Calculated properties

The reaction Si-H* + InCp → Si-In* + CpH (ligand exchange on a hydrogen-ended surface) on Si(100)-(2×1), with one H on each dimer atom (1.18 nm² cell) was studied in r2SCAN+rVV10 (remark: its k-points omit Γ, so the gap may be too wide), where its slab LUMO energy relative to vacuum after the reaction step (any gaseous product removed) equals -3.32 eV.

Within r2SCAN+rVV10, the etch step (*Ge)2GeF2 + HF(g) + HF(g) → (*Ge)GeF3 + *GeH + HF(g) (HF breaking the Ge-Ge back bond, with a second HF as the proton's relay; once the site has reacted with 1 HF) on Ge(100)-(2×1), with one H on each dimer atom (1.28 nm² cell) (remark: its k-points omit Γ, so the gap may be too wide) is found to have a lowest unoccupied energy level of the slab relative to vacuum after the reaction step and removal of any gaseous product of -3.99 eV.